Simulation summary

An O atom (bonded to 2 In and 2 Zn at 1.86 to 2.28 Å) in a-In–Ga–Zn–O with cation ratio In:Ga:Zn = 5:1:3 (non-defective cell, melt-quench realization 1) was studied in HSE06 on r²SCAN geometries (remark: such values missed their lab check; a learned potential made the glass), where its ¹⁷O C_Q equals 3.64 MHz.
Within PBEsol on HSE06 geometries, the arsenic–vacancy complex (As_Si–V_O) in alpha-quartz silica (charge 0, spin 1/2, about C1 symmetry, nucleus: O with 2 Si at 1.62 to 1.63 Å, 1.63 Å from the atom with the most spin) is found to have a ¹⁷O isotropic hyperfine coupling constant of -72.0 MHz, an anisotropic ¹⁷O hyperfine coupling constant b (A∥ = a + 2b) of -5.56 MHz, an eQV_zz/h at the ¹⁷O nucleus of -5.26 MHz and a site spin magnetisation (Voronoi-cell integration) of 0.041 electrons.
the cleavage of adsorbed C2H6 into 2 surface-bound CH3 fragments on the Si-terminated (210) facet of HfSi (unit cell with b < c < a) was studied in harmonic transition-state theory on RPBE//rev-vdW-DF2, where its log10 of the rate constant of the forward reaction in s⁻¹ at 200 °C equals -17.6, its log10 of the rate constant of the forward reaction in s⁻¹ at 300 °C equals -12.4, its log10 of the rate constant of the forward reaction in s⁻¹ at 400 °C equals -8.8, its log10 of the reverse rate coefficient in s⁻¹ per surface site at 300 °C, for unit coverages of the reacting species equals -1.5 and its log10 of the reactive sticking probability at 300 °C equals -28.2.
Within transition-state theory on rev-vdW-DF2//r²SCAN+rVV10, the reaction O-H* + AlMe3 → O-AlMe2* + CH4 (first ligand exchange) on amorphous Ta2O5 with 4.7 OH per nm² (1.27 nm² cell) (remark: r2SCAN+rVV10 missed its lab check on barriers; one patch of a glass that a learned potential made) is found to have a log10 of the rate coefficient in s⁻¹ for crossing the barrier out of the adsorbed state at 100 °C of 11.1, a log10 of the rate coefficient in s⁻¹ for crossing the barrier out of the adsorbed state at 200 °C of 11.3, a log10 of the rate coefficient in s⁻¹ for crossing the barrier out of the adsorbed state at 300 °C of 11.5 and a log10 of the rate coefficient in s⁻¹ for crossing the barrier out of the adsorbed state at 400 °C of 11.6.